[transition-state theory on HSE06-D3(BJ)//r²SCAN+rVV10] mono-H-terminated Si(100)-(2×1) (one H bonded to each dimer atom), etch step (*Si)SiF3 + HF(g) + NH3(g) → *SiH + NH3(g) + SiF4(g) (HF breaking the last Si-Si back bond, with NH3 as the proton's relay; once the site has reacted with 2 HF), 1.18 nm² slab cell (remark: r2SCAN+rVV10 missed its lab check on barriers; a higher saddle may lie on the way): log10 of the rate constant of crossing the barrier in s⁻¹ (from an intermediate, 25 °C) = 4.8, log10 of the rate constant of crossing the barrier in s⁻¹ (from an intermediate, 250 °C) = 8.5, log10 of the rate constant of crossing the barrier in s⁻¹ (from an intermediate, 600 °C) = 10.5